Simulation summary

Zr<sub>3</sub>IrNi<sub>2</sub>Zn<sub>3</sub> in P-62m, #189 by DFT-r2SCAN => unit-cell edge length a 7.076 Å, unit-cell edge length c 3.296 Å, density 9.056 g/cm3, nearest-neighbor distance averaged over all atoms 2.619 Å
indium antimony telluride (In<sub>3</sub>SbTe<sub>2</sub>) in P-3m1, #164 by DFT-r2SCAN => computed band-gap energy 0.00 eV
B3 aluminium phosphide, +3.6% uniaxial strain parallel to [111] by PET-OMat-S+D3(BJ) (machine-learned potential) => mean atomic volume 20.7 Å³ per atom
BaIrGeO6 in P312 by MACE-MPA-0 (machine-learned potential) (remark: not the ground state) => Hill-averaged shear modulus G<sub>H</sub> 30.79 GPa, Young's modulus E in the Hill approximation 82.56 GPa, elastic modulus C<sub>11</sub> 156.7 GPa, elastic modulus C<sub>12</sub> 83.48 GPa, elastic modulus C<sub>13</sub> 53.97 GPa, elastic modulus C<sub>33</sub> 107.2 GPa
CsRb<sub>2</sub>Ir<sub>3</sub>Se<sub>6</sub> in Cm, #8 by DFT-HSE06 => density 7.638 g/cm3, nearest-neighbor distance averaged over all atoms 2.734 Å, unit-cell edge length a 6.719 Å, length of lattice vector b 11.64 Å, unit-cell edge length c 7.858 Å, lattice parameter β (conventional cell) 106.6 degrees
CoMoF<sub>6</sub> in R-3, #148 by MVS (remark: not the ground state) => electronic density of states near the Fermi level (within about 0.2 eV) 1.078 states/eV per atom, spin polarization P close to the Fermi level -36.82 %, largest single-site spin moment (m<sub>max</sub>) 2.820 Bohr magnetons
LaRu2Si2N in I4/mmm, +3% uniaxial strain along [110], other dimensions held by DFT-HSE06 (remark: without LO-TO splitting) => ω<sub>max</sub>(Γ) 949 1/cm
tricarbon disulfide (C<sub>3</sub>S<sub>2</sub>) in Cmce, #64, pressurized to 0.5 GPa by r2SCAN+D3(BJ) (remark: without LO-TO splitting) => ω<sub>max</sub>(Γ) 2198 1/cm